First-principles data

Crystal; Space group; System; Functional; Remark; Work function [eV]; experimental value
MnP-type PdSi; Pnma; (010) surface, 6.9 Å film; DFT (PBEsol); -; 4.7; -
fcc Cu (001); -; 3.6 Å thick film; r2SCAN+rVV10; -; 4.7; work function 4.6 eV (single crystal, (001) face)
Au3Bi (100); Pmmn, No. 59; 11.6 Å thick film; revPBE; -; 4.5; -
HfTiC (11-20); R3m, No. 160; 6.3 Å thick film; DFT-LDA; -; 3.4; -
YB4 (100); P4/mbm, No. 127; 10.6 Å thick film; DFT (PBE); -; 3.7; YB4 (phase not stated): work function 3.2 eV (1530 to 1890 K, Richardson value, powder cathode on Ta after conditioning, thermionic emission)
NbMoAs2 (010); P21/m, No. 11; 6.9 Å thick film; DFT-LDA; -; 4.6; -
Fe2B; I4/mcm; (101) surface, 6.4 Å film; DFT (PBE); -; 3.9; Fe2B (I4/mcm): work function 3.3 eV
HfNbC2 (11-20); P-6m2, No. 187; 6.4 Å thick film; r2SCAN meta-GGA; -; 3.7; -
K; -; (0001)-oriented film, ca. 8 Å thick, outermost potassium exchanged for cesium; DFT (PBE); -; 2.1; -
KBiS2; P4/mmm; (110) surface, 14.8 Å film; DFT (PBEsol); doubtful; 4.3; -
TiCuAl4; Amm2; (010) surface, 7.9 Å film; DFT (PBE); -; 4.1; -
AuMg; -; (110)-oriented film, ca. 9 Å thick, outermost gold exchanged for silver; DFT (PBEsol); -; 4.0; -